{"formula": "Y8C2Se3S", "sg": "#12", "xc": "OFR2", "remark": "doubtful: it includes the strain energy of another functional's geometry", "energy relative to the composition-weighted average of Y4CS2 and Y4CSe2 in their Cmmm forms [meV/atom]": 3.181}